DFT results

Ba3Nb16O23 (space group Cmmm) by DFT (r2SCAN) (remark: metallic, and in good metals electrons carry most of the heat) -> bulk modulus divided by modulus of rigidity 1.81, longitudinal elastic wave velocity (vl) 7.00 km s⁻¹, transverse sound velocity 3.95 km s⁻¹, average speed of sound 4.39 km s⁻¹, θD 556 K, lower limit of lattice thermal conductivity 1.5 W/mK